Simulation summary

r²SCAN predicts that Sc6Al2O (Fm-3m) has a rms displacement along one axis at 298 K (Sc) of 0.090 Å, a rms displacement along one axis at 298 K (Al) of 0.087 Å and a rms displacement along one axis at 298 K (O) of 0.083 Å.
r²SCAN gives Cu$_{2}$BeGeSe$_{4}$ (I-42m, no. 121) a rms displacement along one axis at 298 K (Cu) of 0.119 Å, a rms displacement along one axis at 298 K (Be) of 0.105 Å, a rms displacement along one axis at 298 K (Ge) of 0.087 Å and a rms displacement along one axis at 298 K (Se) of 0.091 Å.
r²SCAN gives β-tantalum oxynitride (P2$_{1}$/c, no. 14) a rms displacement along one axis at 298 K (Ta) of 0.046 Å, a rms displacement along one axis at 298 K (O) of 0.067 Å and a rms displacement along one axis at 298 K (N) of 0.058 Å.
r²SCAN predicts that HfTiSnO$_{6}$ (P4$_{2}$nm, no. 102) has a rms displacement along one axis at 298 K (Hf) of 0.063 Å, a rms displacement along one axis at 298 K (Ti) of 0.066 Å, a rms displacement along one axis at 298 K (Sn) of 0.056 Å and a rms displacement along one axis at 298 K (O) of 0.073 Å.
r²SCAN predicts that Bi$_{2}$O$_{2}$Te (bismuth oxytelluride) (I4/mmm, no. 139) has a rms displacement along one axis at 298 K (Bi) of 0.106 Å, a rms displacement along one axis at 298 K (O) of 0.090 Å and a rms displacement along one axis at 298 K (Te) of 0.115 Å.
r²SCAN predicts that Li$_{8}$PbO$_{6}$ (octalithium plumbate) (R-3, no. 148) has a rms displacement along one axis at 298 K (Li) of 0.113 Å, a rms displacement along one axis at 298 K (Pb) of 0.063 Å and a rms displacement along one axis at 298 K (O) of 0.085 Å.
r²SCAN+U gives Ca$_{2}$MnO$_{3}$ (Immm, no. 71) a rms displacement along one axis at 298 K (Ca) of 0.070 Å, a rms displacement along one axis at 298 K (Mn) of 0.089 Å and a rms displacement along one axis at 298 K (O) of 0.083 Å.
r²SCAN+U predicts that CrNb2O6 (P42/mnm) has a rms displacement along one axis at 298 K (Cr) of 0.055 Å, a rms displacement along one axis at 298 K (Nb) of 0.066 Å and a rms displacement along one axis at 298 K (O) of 0.072 Å.
r²SCAN+U gives Sr$_{3}$CoInO$_{6}$ (R-3c, no. 167) a rms displacement along one axis at 298 K (Sr) of 0.071 Å, a rms displacement along one axis at 298 K (Co) of 0.055 Å, a rms displacement along one axis at 298 K (In) of 0.063 Å and a rms displacement along one axis at 298 K (O) of 0.076 Å.
r²SCAN gives YGaTeO6 (P-31c) a rms displacement along one axis at 298 K (Y) of 0.068 Å, a rms displacement along one axis at 298 K (Ga) of 0.066 Å, a rms displacement along one axis at 298 K (Te) of 0.055 Å and a rms displacement along one axis at 298 K (O) of 0.076 Å.
r²SCAN+rVV10 predicts that Sc$_{5}$Sb$_{4}$Te (I4/m, no. 87) has a rms displacement along one axis at 298 K (Sc) of 0.094 Å, a rms displacement along one axis at 298 K (Sb) of 0.084 Å and a rms displacement along one axis at 298 K (Te) of 0.086 Å.
r²SCAN+rVV10 predicts that SrLaAgS$_{3}$ (Pnma, no. 62) has a rms displacement along one axis at 298 K (Ag) of 0.116 Å, a rms displacement along one axis at 298 K (Sr) of 0.109 Å, a rms displacement along one axis at 298 K (La) of 0.091 Å and a rms displacement along one axis at 298 K (S) of 0.100 Å.
r²SCAN gives Sr$_{3}$MgPdO$_{6}$ (R-3c, no. 167) a rms displacement along one axis at 298 K (Sr) of 0.073 Å, a rms displacement along one axis at 298 K (Mg) of 0.076 Å, a rms displacement along one axis at 298 K (Pd) of 0.054 Å and a rms displacement along one axis at 298 K (O) of 0.081 Å.
r²SCAN+rVV10 gives Cs2NaSb2Y (Ibam, No. 72) a rms displacement along one axis at 298 K (Cs) of 0.174 Å, a rms displacement along one axis at 298 K (Na) of 0.161 Å, a rms displacement along one axis at 298 K (Y) of 0.120 Å and a rms displacement along one axis at 298 K (Sb) of 0.132 Å.
r²SCAN predicts that Y$_{3}$InO$_{6}$ (R-3, no. 148) has a rms displacement along one axis at 298 K (Y) of 0.064 Å, a rms displacement along one axis at 298 K (In) of 0.064 Å and a rms displacement along one axis at 298 K (O) of 0.077 Å.
r²SCAN predicts that YO$_{2}$ (P-1, no. 2) has a rms displacement along one axis at 298 K (Y) of 0.069 Å and a rms displacement along one axis at 298 K (O) of 0.096 Å.
r²SCAN+rVV10 gives Ra$_{3}$TiS$_{5}$ (I4/mcm, no. 140) a rms displacement along one axis at 298 K (Ra) of 0.108 Å, a rms displacement along one axis at 298 K (Ti) of 0.089 Å and a rms displacement along one axis at 298 K (S) of 0.122 Å.
r²SCAN predicts that CaB$_{2}$O$_{2}$(OH)$_{4}$ (calcium metaborate dihydrate) (C2/c, no. 15) has a rms displacement along one axis at 298 K (Ca) of 0.102 Å, a rms displacement along one axis at 298 K (H) of 0.157 Å, a rms displacement along one axis at 298 K (B) of 0.082 Å and a rms displacement along one axis at 298 K (O) of 0.098 Å.
r²SCAN+rVV10 gives Sr3As4 (Fdd2) a rms displacement along one axis at 298 K (Sr) of 0.104 Å and a rms displacement along one axis at 298 K (As) of 0.103 Å.
r²SCAN+rVV10 gives CsAgNpS3 (Cmcm) a rms displacement along one axis at 298 K (Cs) of 0.135 Å, a rms displacement along one axis at 298 K (Ag) of 0.118 Å, a rms displacement along one axis at 298 K (Np) of 0.084 Å and a rms displacement along one axis at 298 K (S) of 0.101 Å.
r²SCAN gives Ca$_{3}$PbH$_{2}$ (Cmcm, no. 63) a rms displacement along one axis at 298 K (Ca) of 0.121 Å, a rms displacement along one axis at 298 K (Pb) of 0.113 Å and a rms displacement along one axis at 298 K (H) of 0.154 Å.
r²SCAN+rVV10 predicts that RbKHg2As2 (P-3m1) has a rms displacement along one axis at 298 K (Rb) of 0.144 Å, a rms displacement along one axis at 298 K (K) of 0.144 Å, a rms displacement along one axis at 298 K (Hg) of 0.126 Å and a rms displacement along one axis at 298 K (As) of 0.135 Å.
r²SCAN+rVV10 gives AlOCl (aluminum oxychloride) (Pmmn, no. 59) a rms displacement along one axis at 298 K (Al) of 0.076 Å, a rms displacement along one axis at 298 K (O) of 0.078 Å and a rms displacement along one axis at 298 K (Cl) of 0.099 Å.
r²SCAN+rVV10 gives RbDyZnTe$_{3}$ (Cmcm, no. 63) a rms displacement along one axis at 298 K (Rb) of 0.164 Å, a rms displacement along one axis at 298 K (Dy) of 0.116 Å, a rms displacement along one axis at 298 K (Zn) of 0.132 Å and a rms displacement along one axis at 298 K (Te) of 0.116 Å.
r²SCAN gives Sr2CaBN3 (P4/mmm) a rms displacement along one axis at 298 K (Sr) of 0.086 Å, a rms displacement along one axis at 298 K (Ca) of 0.115 Å, a rms displacement along one axis at 298 K (B) of 0.111 Å and a rms displacement along one axis at 298 K (N) of 0.122 Å.
r²SCAN gives Dy$_{2}$O$_{2}$(SO$_{4}$) (dysprosium oxysulfate) (C2/c, no. 15) a rms displacement along one axis at 298 K (Dy) of 0.069 Å, a rms displacement along one axis at 298 K (S) of 0.068 Å and a rms displacement along one axis at 298 K (O) of 0.088 Å.
r²SCAN+U gives NiWO$_{4}$ (nickel tungstate) (C2/m, no. 12) a rms displacement along one axis at 298 K (Ni) of 0.068 Å, a rms displacement along one axis at 298 K (W) of 0.060 Å and a rms displacement along one axis at 298 K (O) of 0.086 Å.
r²SCAN predicts that NASICON-type KHf$_{2}$(PO$_{4}$)$_{3}$ has a rms displacement along one axis at 298 K (K) of 0.197 Å, a rms displacement along one axis at 298 K (Hf) of 0.064 Å, a rms displacement along one axis at 298 K (P) of 0.072 Å and a rms displacement along one axis at 298 K (O) of 0.117 Å.
r²SCAN+rVV10 gives K$_{2}$Mn$_{3}$Te$_{4}$ (Ibam, no. 72) a rms displacement along one axis at 298 K (K) of 0.180 Å, a rms displacement along one axis at 298 K (Mn) of 0.136 Å and a rms displacement along one axis at 298 K (Te) of 0.138 Å.
r²SCAN predicts that SrTi(BO$_{3}$)$_{2}$ (R-3, no. 148) has a rms displacement along one axis at 298 K (Sr) of 0.094 Å, a rms displacement along one axis at 298 K (Ti) of 0.070 Å, a rms displacement along one axis at 298 K (B) of 0.076 Å and a rms displacement along one axis at 298 K (O) of 0.092 Å.
r²SCAN predicts that SrIn$_{2}$ (P6$_{3}$/mmc, no. 194) has a rms displacement along one axis at 298 K (Sr) of 0.108 Å and a rms displacement along one axis at 298 K (In) of 0.104 Å.
r²SCAN+rVV10 gives La3AlCrSe7 (P1) a rms displacement along one axis at 298 K (La) of 0.101 Å, a rms displacement along one axis at 298 K (Al) of 0.099 Å, a rms displacement along one axis at 298 K (Cr) of 0.100 Å and a rms displacement along one axis at 298 K (Se) of 0.103 Å.